DFT-PBE gives GaIn2N9Sc6 in P-31m an energy relative to the composition-weighted average of Sc2GaN3 and Sc2InN3 in their P-3m1 forms of 10.41 meV per atom.